Calculated properties

Crystal  Symmetry  System  Theory  Remark  Result
extra platinum atom in fluorosilicate glass (SiOF) with F content of 7%  -  charge state 0, averaged over cells  r2SCAN  the glass is a bond-switching model  Bader atomic charge of Pt at the migration starting point -0.18 e; M_tot (initial state of migration) 0.0 Bohr magnetons; nearest-neighbor distance of Pt in the initial state of migration 1.96 angstrom; network deformation energy of the glass in the initial configuration of the diffusion hop 4.28 eV
clean Pt(111)  -  surface Pt atom (bonded to 9 Pt, and to C of the adsorbate; 0.2 Å above the adsorbate-free surface's top heavy atom; one of 3 alike) beside the adsorbed product of the step CCTBA → CO* + C11H10Co2O5* (CCTBA dissociates at its Co-C bond), coverage 0.94 × 10¹⁴ cm⁻²  r²SCAN on r²SCAN+rVV10 geometries  the program warned about the relaxation's electronic state; the product may have lower forms  net Bader charge of the platinum atom in the ground state -0.01 e; QTAIM charge of Pt in the presence of the core hole, including the hole's charge 0.05 e; CLS_max − CLS_min for Pt 4f7/2 over like atoms (initial state) 0.08 eV
an extra Pt atom in amorphous InGaZnO4  -  charge +2, mean over cells' lowest sites  r2SCAN  a learned potential made the glass  QB(Pt) 0.81 e; total magnetic moment 0.0 Bohr magnetons
TaN  P-6m2, #187  added Pt atom, on a N site, having kicked out the N atom  r2SCAN  -  net Bader charge of platinum -1.01 e; magnetic moment on the Pt atom 0 Bohr magnetons; V_rel 27.6 Å3; nearest Pt–N separation 2.04 angstrom; nearest Pt–Ta separation 2.41 angstrom
WC  P-6m2, #187  Pt incorporated on the C sublattice (PtC)  r2SCAN  -  net Bader charge of platinum -0.87 e; magnetic moment on the Pt atom 0 Bohr magnetons; V_rel 16.0 Å3; nearest Pt–W separation 2.40 angstrom; nearest Pt–C separation 2.83 angstrom
an extra Pt atom in amorphous Zr41Si11N48  -  relaxed from the largest voids, mean over sites  r2SCAN  a learned potential made the glass  Bader effective charge of Pt at its stable site, positive for electron loss -1.44 e; atomic volume of Pt at its relaxed site from Bader analysis 25.9 Å3; magnetic moment of Pt at rest 0 Bohr magnetons; d_min(Pt–X) at rest, X = any neighbouring atom 2.38 angstrom